Computed values

Formula, Space group, Case, Method, Result
MgZr3Au2NiAl2, Amm2, -, DFT (r2SCAN), resistivity ρ at 300 K 81 μΩ·cm
Ag2Pt5, #139, -, DFT (PBEsol), calculated band-gap energy 0.0 eV
Ta2GaC MAX phase, #194, -2.4% biaxial strain in the (0001) plane, WC, average DOS within approximately ±0.2 eV of the Fermi level 0.359 states/eV per atom
LaHfNbO6, #163, -1% biaxial strain in the (0001) plane, DFT (r2SCAN), strain perpendicular to the (0001) plane 1.253 %